Simulation summary

Task: estimate the HISS result for an interstitial N2 molecule in amorphous InGaZnO4 of low density (4.75 g/cm³) (at a site beside a void where it rests at charge 0 as an N2 molecule, with N bonded to no metal, and N bonded to Zn at 2.37 Å, Fermi level at the conduction band minimum, against N2 gas) (remark: a learned potential made the glass; not checked against measurements; without dispersion; one site in one model).
Answer: energy of formation for charge state 0 -0.11 eV

Q: What does rev-vdW-DF2 give for Ru(cyclo-CH2CHCHCHCHCH)(CO)3 adsorbed on the Ru(0001) surface (remark: this method missed its lab check; some starts fell apart, so it may be short-lived)?
A: The formation energy relative to Ru(s), CH4(g), H2O(g) and H2(g) is 8.57 eV.

Task: estimate the rev-vdW-DF2 result for cyclo[CH(O)CHCHCHCH](ads) on Mo(110) (remark: this method missed its lab check).
Answer: formation energy (gas-phase references: H2O, CH4, H2) 3.32 eV